Calculated properties

tetragonal CaAu₂Ga₂ [P4/nmm] by r²SCAN => absorption of a small sphere in water (400 to 700 nm) 24 μm²/μm³, absorption of a small sphere in water (700 to 1350 nm) 4.3 μm²/μm³
rhombohedral Y₃Pt₇Au₂ [R-3m] by r²SCAN => unscreened plasma energy of free electrons 2.97 eV, least unscreened plasma energy over polarisations 2.85 eV, plasmonic quality −ε1/ε2 at 633 nm 0.04, sunlight absorbed by an opaque piece 38 %, daylight through a 10 nm film 19 %, width of hyperbolic range 0.00 eV
tetragonal ZrTa₂Pd₉ [I4/mmm] by r²SCAN => volume 15.5 Å³ per atom
hexagonal Cu₁₀Ge₃ [P6₃] by r²SCAN => formation energy 0.04 eV per atom
rhombohedral Ti₃IrTe₈ [R-3m] by r2SCAN+rVV10 => volume 27.5 Å³ per atom
cubic ScNiRhAl [F-43m] by r²SCAN => formation energy -0.84 eV per atom
monoclinic C₄H₈CdO₆ [P2₁/c] by r2SCAN+rVV10 => hole mass (at 4° from c) 3.5 m_e, hole mass (along b) 8.1 m_e, hole mass (at 4° from the normal to the bc plane) 16 m_e
trigonal NaTlWCl₆ [P-31c] by r2SCAN+U+rVV10 => sizes of spin moments (with spin-orbit coupling, W) 1.22 μB